First-principles data

monoclinic zirconium oxide, Y-Cl pair (Y_Zr–Cl_O), q = -1, S = 1/2, 3-fold coordinated O site with a mean Zr–O distance of 2.09 Å, approximate C1 symmetry | PBEsol on HSE06 geometries | spin population summed over all Cl atoms 0.01 electrons | spin population summed over all O atoms 0.30 electrons | spin population summed over all Y atoms 0.00 electrons | spin population summed over all Zr atoms 0.68 electrons